Simulation summary

With HSE06, we obtain for tetragonal Cu2HgSiSe4 in I-42m a theoretical minimum direct band gap of 1.002 eV.
With HSE06, we obtain for W2Co3Al in Cmmm (-1.2% biaxial strain in the (001) plane) a frequency of the lowest Γ-point optical mode (negative values denote imaginary frequencies) of -28.66 1/cm.
With r2SCAN+SOC, we obtain for ZrAgZn2 in Fm-3m a ΔEf of -0.18 eV atom⁻¹.
With MACE-MPA-0 (machine-learned potential), we obtain for tetragonal Cu3ZnAl2 in P4/mmm (remark: without LO-TO splitting) a highest Γ-point phonon frequency of 296 1/cm.
Calculations on tetragonal RbKAu2C4 in P-4m2 with evGW@r2SCAN yield a theoretical Eg of 4.06 eV.
With r2SCAN+SOC, we obtain for WMo2 in Cmme a volume per atom of 15.7 A^3/atom.
With HSE06, we obtain for tetragonal Sr4ZnIn in P4/mmm (+2.4% uniaxial deformation along [001]) a volume per atom of 40.5 A^3/atom.
Calculations on phi-AgIn2 (under 2 GPa) with PET-MAD-S 1.6 (machine-learned potential) (remark: without LO-TO splitting) yield a highest Γ-point phonon frequency of 181 1/cm.
With r2SCAN, we obtain for Ca2TlIO6 in R3 a density of 5.441 g/cm3, a mean nearest-neighbour distance of 2.040 Å, a lattice parameter a of 5.779 Å, a unit-cell parameter c of 16.06 Å and a mean distance d_avg of the 6 nearest atoms from the Ca site of 2.396 Å.
With TM, we obtain for monoclinic BaLaZn2Si2 in C2/m a theoretical Eg of 0.00 eV.
With r2SCAN, we obtain for hexagonal ScRh3B2 in P6/mmm a volume per atom of 12.5 A^3/atom.
With BEEF-vdW, we obtain for orthorhombic ordered Hg0.25Cd0.75O in Pmmm (-1.5% uniaxial deformation along [010]) a volume per atom of 14.3 A^3/atom.
With PBEsol+DMFT, we obtain for rhombohedral TaMo4 in R-3m a long-time d-shell moment in the paramagnet (maximum over sites) of 0.057 Bohr magnetons, a maximum equal-time d-shell moment of 1.753 Bohr magnetons and a mass enhancement factor of 1.075.
With r2SCAN, we obtain for W2SO5 in P4mm (+1.5% biaxial strain in the (110) plane) (remark: doubtful: two programs disagree under PBEsol) a frequency of the lowest Γ-point optical mode (negative values denote imaginary frequencies) of -118.0 1/cm.
With MACE-MPA-0 (machine-learned potential), we obtain for monoclinic Ag4SiGeSe6 in Cm (keeping the Ag4SiGeS6 lattice) (remark: without LO-TO splitting) a highest Γ-point phonon frequency of 462 1/cm.
Calculations on tetragonal Ta2W2Al in I4/mmm with PET-OMat-S (machine-learned potential) yield a Hill shear modulus of 79.38 GPa, a polycrystalline Young's modulus (Hill) of 211.7 GPa, an elastic constant C11 of 288.6 GPa, an elastic constant C12 of 192.9 GPa, an elastic constant C13 of 154.2 GPa and an elastic constant C33 of 322.5 GPa.
With mTASK, we obtain for monoclinic Lu2AlGaN4 in C2/m a hole effective mass (harmonic mean over directions) of 0.472 m0.
With rVV10, we obtain for SnGe2Se6 in C2/m a ΔEf of -0.13 eV atom⁻¹.
With PBEsol, we obtain for tetragonal SrPbP in P4/nmm (under 1.5 GPa) a theoretical Eg of 0.00 eV.
With PET-MAD-S 1.6 (machine-learned potential), we obtain for orthorhombic Zr3NbCN3 in Amm2 a Hill shear modulus of 142.4 GPa, a polycrystalline Young's modulus (Hill) of 351.7 GPa, a ν (Hill average) of 0.234, a longitudinal sound velocity vl (polycrystalline) of 7.524 km s⁻¹, a polycrystalline transverse sound velocity of 4.432 km s⁻¹ and a Debye temperature ΘD from the average sound velocity of 638.0 K.
With r2SCAN, we obtain for monoclinic MgPbSn4Se6 in P2/m (shear strain of +1.2% between the [001] and [010] directions) an energy relative to the unstrained structure of 0.471 meV/atom and a shear stress τ of 0.470 GPa.
Calculations on Zr6Al2GaC3 in C2/m with r2SCAN yield a minimum first-shell distance around Zr of 2.296 Å and a longest Zr–neighbour distance in the first coordination sphere of 2.306 Å.
With PET-OMAD-S (machine-learned potential), we obtain for InAl2P3 in Pmn21 a volume per atom of 22.0 A^3/atom.
With r2SCAN, we obtain for CsRbK2ZnP2 in R3m a ΔEf of -0.51 eV atom⁻¹.
With PET-OMat-S (machine-learned potential), we obtain for orthorhombic ZnPt2In in Pmm2 a bulk elastic modulus of 151 GPa.
Calculations on Ba3CaTa2O9 in P-3m1 (+4.5% shear strain between [1-100] and [11-20]) with DSH yield a theoretical Eg of 6.08 eV.
Calculations on trigonal BaTiP2O8 in P-3m1 with r2SCAN yield a ΔEf of -3.01 eV atom⁻¹.
With B3LYP, we obtain for orthorhombic SnCl3Br in Pmn21 a theoretical Eg of 4.41 eV.
With PBEsol, we obtain for orthorhombic Cd4SSe2Te in Amm2 a Hill shear modulus of 15.29 GPa, a polycrystalline Young's modulus (Hill) of 41.63 GPa, a ν (Hill average) of 0.361, a longitudinal sound velocity vl (polycrystalline) of 3.562 km s⁻¹, a polycrystalline transverse sound velocity of 1.659 km s⁻¹ and a Debye temperature ΘD from the average sound velocity of 181.7 K.
With MACE-MPA-0 (machine-learned potential), we obtain for rhombohedral V6C3N in R3 (remark: without LO-TO splitting) a highest Γ-point phonon frequency of 645 1/cm.
With GFN1-xTB (tight binding), we obtain for trigonal Sn4Ge7Si in P3m1 a bulk elastic modulus of 61 GPa.
In the lab, unstrained Ni3Al (Cu3Au type, Pm-3m) shows a band gap of 0 eV (a metal, no gap). Calculations on gamma′-Ni3Al in Pm-3m (+3.6% biaxial strain parallel to (110)) with r2SCAN+rVV10 yield a theoretical Eg of 0.00 eV.